Computed values

Task: estimate the DFT (PBEsol) result for NiCoIrSi6 (Imm2).
Answer: energy of formation -0.55 eV per atom

Q: What does DFT (LDA) give for GaAlInP3 (Cm)?
A: The energy of formation is -0.40 eV per atom.

Q: What does PBE+D3(BJ) give for MoVS3Se (P3m1)?
A: The energy of formation is -0.93 eV per atom.

Q: What does DFT (PBEsol) give for ZrTi7Si8 (Pmmm)?
A: The energy of formation is -0.61 eV per atom.

Q: What does PET-OMAD-S (machine-learned potential) give for TiSiC2 (P6_3mc)?
A: The energy of formation is -0.09 eV per atom.

Task: estimate the DFT (LDA) result for ordered Ga0.5Al0.5N (P3m1) (ordered, space group P3m1, 33% unlike pairs).
Answer: energy of formation -1.19 eV per atom

Q: What does PET-OMat-S (machine-learned potential) give for CdMnTe2 (P-3m1)?
A: The energy of formation is -0.18 eV per atom.

Task: estimate the TPSS result for K4Ag2AsBi (Amm2) (remark: doubtful: it includes the strain energy of another functional's geometry).
Answer: energy of formation -0.32 eV per atom

Q: What does MACE-MPA-0+D3(BJ) (machine-learned potential) give for MgSiAs2O8 (Amm2)?
A: The energy of formation is -1.84 eV per atom.

Task: estimate the DFT (PBE) result for TaNb2P3 (P3m1) (remark: doubtful: it includes the strain energy of another functional's geometry).
Answer: energy of formation -0.19 eV per atom

Q: What does DFT (r2SCAN) give for ordered Ga0.5Al0.5As0.5Sb0.5 (P3m1) (remark: doubtful: it includes the strain energy of another functional's geometry)?
A: The energy of formation is -0.37 eV per atom.

Task: estimate the DFT (PBE) result for Al8Cu3Rh (C2).
Answer: energy of formation -0.30 eV per atom